Simulation summary

Ge2Mg2S3Te (Cm) by PET-MAD-S 1.6 (machine-learned potential) → volume 21.8 Å³/atom
InGa3As3Bi (Cm) by PBEsol → volume 26.1 Å³/atom
CaYPTe (R3m) by PBEsol → volume 26.3 Å³/atom
Ga3Ni2Ca2 (C2/m) by r2SCAN → volume 18.2 Å³/atom
Ti2VPt (Ama2) by MACE-MPA-0 (machine-learned potential) → volume 15.3 Å³/atom
ordered Si0.5Ge0.5O2 (C2221) by PET-OMat-S (machine-learned potential) → volume 15.3 Å³/atom
Pb5Ba3O8 (I4mm) by rev-vdW-DF2 (remark: doubtful: it relaxed to a cell whose proportions differ from the given one's by over 8%) → volume 19.7 Å³/atom
MoMnV2 (P4/mmm) by PBEsol → volume 12.8 Å³/atom
ScK3H4F2 (P-1) by r2SCAN → volume 17.8 Å³/atom
Bi2CdK4 (R-3m) by PET-MAD-S 1.6 (machine-learned potential) → volume 46.7 Å³/atom
FeSN (Pmn21) by HSE06 → volume 10.4 Å³/atom
Pd6TaSc (P4/mmm) by r2SCAN → volume 15.5 Å³/atom
Ni2Co2Ru3 (Cm) by PBEsol → volume 11.7 Å³/atom
Zr4CN (F222) by PBEsol → volume 16.5 Å³/atom
La2Ni2Ag (P4/mbm) by r2SCAN → volume 21.7 Å³/atom
FeNiGe4 (Cmmm) by r2SCAN → volume 16.9 Å³/atom
Co5Ag3 (Cmmm) by N12 → volume 13.0 Å³/atom
WZnN2 (P63/mmc) by PBEsol → volume 9.8 Å³/atom
ScBaSi (P4/nmm) by r2SCAN → volume 29.2 Å³/atom
Hf5ZrFe2 (Cm) by SevenNet-0 (machine-learned potential) → volume 19.6 Å³/atom
IrSnTe4 (C2/m) by PET-MAD-S 1.6 (machine-learned potential) → volume 28.2 Å³/atom
Nb2Si (I4/mcm) by r2SCAN → volume 16.3 Å³/atom
V3S2 (I4/mmm) by rVV10 → volume 15.2 Å³/atom
IrZrP (P-62m) by PET-MAD-S 1.6 (machine-learned potential) → volume 15.5 Å³/atom